Calculations on KBa2SbO (P4/mmm) with MACE-MPA-0 (machine-learned potential) yield an elastic constant C44 of 21.45 GPa, a Poisson's ratio (Hill average) of 0.262, a longitudinal speed of sound in a polycrystal of 3.967 km/s, a transverse speed of sound in a polycrystal of 2.254 km/s and an elastic Debye temperature of 236.5 K.
With MS-PBEl, we obtain for CaZnP (C2/m) a hole mass (harmonic mean over directions) of 0.841 m_e.
With HSE06 hybrid DFT, we obtain for Sr2YAgSe4 (P2/m) a computed band gap of 1.65 eV.
Calculations on CdHfZn4 (P6/mmm) with rMS-RPBEl (remark: doubtful: it includes the strain energy of another functional's geometry) yield a formation energy of -0.15 eV per atom.
With r2SCAN+rVV10, we obtain for half-Heusler TaFeSb (F-43m) a volume of 17.2 Å³ per atom.
With r2SCAN+rVV10+SOC, we obtain for CaZnBr2 (R-3m) a mean electron effective mass of 0.53 electron masses.
Calculations on ZrIn2Ga (P4/mmm) with DFT (PBEsol) yield an elastic constant C13 of 68.22 GPa, an elastic constant C33 of 124.7 GPa, an elastic constant C44 of 45.77 GPa, a Drude plasma energy (mean over directions) of 5.416 eV, a Drude plasma energy (in the basal plane) of 5.556 eV and a Drude plasma energy (along c) of 5.123 eV.
With HSE06 hybrid DFT, we obtain for CaYIr4 (F-43m) (+1% biaxial strain in the (001) plane) a density of states within about 0.2 eV of the Fermi level of 0.679 states/eV per atom, an energy relative to the unstrained cell of 2.941 meV/atom and a mean in-plane stress, positive in tension of 2.669 GPa.